Simulation summary

Q: What does rev-vdW-DF2 give for W₃MoS₅Se₃ (space group No. 6) (at 4 GPa)?
A: The longest W bond length in the first coordination shell is 2.528 angstrom and the (V − V_0)/V_0 is -6.515 %.

Q: What does PET-OMat-S (machine-learned potential) give for GaAlAsSb (space group No. 160)?
A: The formation energy from the elements is -0.2 eV per atom.

Q: What does WC give for LaRuFe₂O₆ (space group No. 146)?
A: The magnetization M is 0.1 μB/atom.

Q: What does PBE give for VNbO₄ (space group No. 65)?
A: The magnetization M is 0.3 μB/atom.

Q: What does PBE give for MoCoSi (space group No. 216) (-3% biaxial strain in the (001) plane, other dimensions held)?
A: The magnetization M is 0.2 μB/atom.

Task: estimate the PBEsol result for Rb₂CrTlF₆ (space group No. 225).
Answer: mean atomic volume 18 Å^3/atom

Q: What does PBEsol give for Ga₃Sb₂N (space group No. 9)?
A: The mean atomic volume is 21 Å^3/atom.

Task: estimate the PBE+U result for NbTa2O6 (space group P-3m1).
Answer: N(E) within ~0.2 eV of E_F 0.559 states/eV per atom

Q: What does vdW-DF-C09 give for Zn₂GaAl₃O₈ (space group No. 8) (-3% uniaxial strain along [001], other dimensions held)?
A: The conduction-band effective mass is 0.30 m₀.

Q: What does r2SCAN give for TiNbRu₂ (space group No. 123)?
A: The N(E) within ~0.2 eV of E_F is 0.679 states/eV per atom and the Fermi-surface average of v_F is 3.797 10⁵ m/s.

Q: What does PBEsol give for IrCuAl (space group No. 69)?
A: The theoretical density is 11.51 g/cm3, the mean nearest-neighbour (NN) spacing is 2.464 angstrom, the a-axis lattice constant is 4.739 angstrom, the cell parameter along the b axis is 7.410 angstrom, the c-axis length is 9.294 angstrom and the average distance from the Ir site to its first coordination shell is 2.583 angstrom.

Q: What does PBEsol give for HfCrTiN₃ (space group No. 44)?
A: The magnetization M is 0.3 μB/atom.